Calculated properties

compound & space group & theory & result \\
\hline
SnCs2Cl3I3 & Fmm2, orthorhombic & PBE & a-axis lattice constant 11.37 Å; lattice parameter b 11.53 Å; c-axis length 11.71 Å; ρ 3.773 g/cm³; average distance from each atom to its closest neighbor 2.969 Å; ⟨d_NN⟩ for Cl 2.501 Å \\
ordered Sc0.8Al0.2N & C2/m, monoclinic & PBE & a-axis lattice constant 10.38 Å; lattice parameter b 3.135 Å; c-axis length 7.679 Å; ρ 4.212 g/cm³; average distance from each atom to its closest neighbor 2.186 Å; lattice angle β of the conventional cell 119.2 deg \\
BInP2 & P-4m2, tetragonal & PBE & a-axis lattice constant 3.593 Å; c-axis length 5.591 Å \\
CoMn & P-6m2, hexagonal & PBEsol & a-axis lattice constant 2.435 Å; c-axis length 3.896 Å; ρ 9.448 g/cm³; average distance from each atom to its closest neighbor 2.403 Å; shortest interatomic contact 2.403 Å \\